Simulation summary

We ran transition-state theory on RPBE//r2SCAN+rVV10 on the reaction H* + H* → H2(g) (recombinative desorption) at the two atoms of one dimer (Ge-H and Ge-H) on H-passivated Ge(001)-(2×1) (2.56 nm² supercell) (remark: r2SCAN+rVV10 missed its lab check on barriers) and found that its decadic logarithm of the kinetic constant for passing over the barrier, k in s⁻¹, at 300 °C is -2.3, its decadic logarithm of the kinetic constant for passing over the barrier, k in s⁻¹, at 400 °C is 0.1 and its decadic logarithm of the kinetic constant for passing over the barrier, k in s⁻¹, at 500 °C is 1.9.
We ran DD-RSH-CAM on C<sub>N</sub> in h-BN (remark: this method missed its lab check) and found that its (+/0) thermodynamic transition level above the valence band edge is 0.62 eV, its (+/0) thermodynamic transition level below the conduction band edge is 6.11 eV, its (0/-) thermodynamic transition level above the valence band edge is 3.24 eV and its (0/-) thermodynamic transition level below the conduction band edge is 3.49 eV.
When a surface Ru atom (bonded to 9 Ru, and to O and C of the adsorbate; level with the adsorbate-free surface's top heavy atom; one of 2 alike) beside intact adsorbed CoCp(CO)2 on bare Ru(0001) surface (at a coverage of 0.99/nm²) is calculated with RPBE ΔSCF on r2SCAN+rVV10 geometries (remark: its lab check passed, but had no case like this; at best metastable, as a reacted form is lower), the Ru 3d5/2 BE (vs. E<sub>F</sub>, one-point calibration to experiment) is 279.91 eV and the ΔE<sub>B</sub>(Ru 3d5/2) relative to the substrate line is -0.09 eV.
When an O atom (in C8H8O2Ru; bonded to C; accepting an H bond from O; one of 2 alike) of the adsorbed product of the step Ru(chd)(CO)3 → Ru(chd)(CO)2* + CO (chd = 1,3-cyclohexadiene) on α-cristobalite SiO2(101) with 4.9 single silanols per nm² (coverage 0.61 per nm²) is calculated with HSE06 ΔSCF on r2SCAN+rVV10 geometries (remark: its lab check passed, but had no case like this; the product may have lower forms), the E<sub>B</sub>(O 1s) (adsorbate-free surface E<sub>vac</sub> = 0, calibrated to one experimental line) is 538.27 eV and the ΔE<sub>B</sub>(O 1s) relative to the substrate line is 0.32 eV.
When the reaction CH<sub>2</sub>NC* + O* → CHNC* + OH* on the Mo(111) surface is calculated with r2SCAN+rVV10//rev-vdW-DF2 (remark: the same calculation in rev-vdW-DF2 missed its lab check), the ΔE‡ from the separately adsorbed reactants is 1.10 eV.
We ran r2SCAN on HSE06 geometries on B on Si's site next to B on Si's site in 4H-SiC in P63mc (4H polytype, charge -1, spin 1/2, on the hexagonal site of Si and the hexagonal site of Si, about C1 symmetry, nucleus: C with 4 Si at 1.88 to 1.89 Å, 2.96 Å from the atom with the most spin) and found that its N↑ − N↓ in the atom's Voronoi cell is 0.037 electrons.
When an O atom (bonded to 3 Ga; 3.14 Å from the defect) at an O vacancy (charge +2; the missing O was bonded to 3 Ga and 1 Zn; nearest metals Ga at 2.1 Å, Zn at 2.3 Å, Ga at 2.4 Å, Ga at 2.4 Å and Ga at 3.1 Å) in amorphous InGaZnO<sub>4</sub> with a low mass density of 5.53 g cm⁻³ is calculated with r2SCAN (remark: such values missed their lab check; a learned potential made the glass), the C_Q(¹⁷O) is 5.58 MHz and the EFG asymmetry parameter η is 0.12.
We ran CCSD(T)//ωB97X-D3(BJ) on the CH<sub>2</sub>C⁻ + H dissociation channel of electron attachment to an isolated C<sub>2</sub>H<sub>3</sub> molecule (parent molecule: vinyl radical) (remark: not checked against measurements) and found that its thermodynamic energy threshold E<sub>thr</sub> at 0 K is 2.87 eV.
We ran r2SCAN on substitutional P on the Al site at the Σ5(310)[001] symmetric tilt grain boundary of CsCl-type NiAl (GB solute coverage = 1.29 atoms nm⁻²) (remark: not checked against measurements) and found that its segregation energy from the same sort of site in bulk NiAl (negative if bound) at the most stable site is -0.84 eV.
When a 3-atom Au cluster on bare β-Si3N4(0001) (lowest heaped or upright form) is calculated with r2SCAN+rVV10 (remark: the surface is metastable, as it has a lower form), the shortest Au-Au distance in the cluster is 2.51 angstrom, the shortest distance to a surface N atom is 2.08 angstrom, the net Bader charge of the cluster is -0.40 e, the net Hirshfeld spin moment of the cluster is 0.5 μB and the cluster–support adhesion energy, E<sub>adh</sub> (gas-phase cluster fixed in the adsorbed geometry as reference, positive for binding) is 5.61 eV.
We ran scalar-relativistic MP2 on an isolated pair of neutral He and Se atoms (lowest electronic state found, relative to the separate atoms) (remark: not checked against measurements) and found that its E<sub>int</sub> at R = 1.3 Å is 3.425 eV, its E<sub>int</sub> at R = 1.4 Å is 2.603 eV, its E<sub>int</sub> at R = 1.5 Å is 2.135 eV, its E<sub>int</sub> at R = 1.6 Å is 1.871 eV, its E<sub>int</sub> at R = 1.8 Å is 1.454 eV and its E<sub>int</sub> at R = 2 Å is 0.763 eV.
When the aqueous cleavage of the Si-O bond of Si(OH)F2-OSiH3 (a cluster model of SiO2) by H3PO4 (3 further explicit waters, etchant at 1 mol/L, associative path) is calculated with DLPNO-CCSD(T)/CBS//B3LYP-D4 plus ωB97M-V/SMD solvation (remark: this method missed its lab check), the free energy of the pre-reaction complex with respect to the isolated reactants at 25 °C is 15.6 kJ/mol, the free energy of the Si–O bond-forming transition state TS1 relative to the isolated reactants at 25 °C is 44.6 kJ/mol, the free-energy difference at 25 °C (first intermediate, an adduct, minus separated reactants) is 40.6 kJ/mol, the ΔG(IM2) relative to isolated reactants (adduct, T = 25 °C) is 58.3 kJ/mol, the TS3 free energy vs. free reactants (Si-O bond rupture, 25 °C) is 58.6 kJ/mol and the relative free energy of the product complex (PC) at 25 °C, with the sum of the isolated reactants set to zero is 54.9 kJ/mol.
When the aqueous cleavage of the Ge-O bond of GeH3-OH by H2O2 (keeping its O-O bond) (microsolvated by 3 extra waters, 1 mol/L etchant, associative route) is calculated with ωB97M-V/SMD//B3LYP-D4 (remark: this method missed its lab check), the free energy of the pre-reaction complex with respect to the isolated reactants at 25 °C is 21.7 kJ/mol, the Gibbs free energy of the first transition state (Ge-O bond formation and 4 H transfers) relative to the separated reactants at 25 °C is 91.0 kJ/mol, the ΔG(separated reactants → intermediate adduct) at 25 °C is 29.0 kJ/mol and the relative free energy of the product complex (PC) at 25 °C, with the sum of the isolated reactants set to zero is 23.8 kJ/mol.
When dissolved Hf in Cu in Fm-3m is calculated with r2SCAN (remark: this method missed its lab check on differences between solutes), the Q<sub>vac</sub> (equilibrium, from the most stable site) is 1.63 eV.
When the atomic P adsorbate on the W(110) slab (1.8 × 10¹⁴ P atoms/cm², lowest-energy position) is calculated with rev-vdW-DF2, the h_P above the clean-surface top atomic plane is 1.73 angstrom, the nearest-neighbor P–W distance is 2.40 angstrom and the atoms-in-molecules (AIM) charge of phosphorus is -0.71 e.
When the gas-phase dissociative ionization e⁻ + SnMe3(OSiH3) → SnMe2(OSiH3) + CH3⁺ + 2 e⁻ is calculated with PBE0-D3(BJ)//ωB97X-D3(BJ) (remark: not checked against measurements), the thermodynamic energy threshold E<sub>thr</sub> at 0 K is 12.85 eV.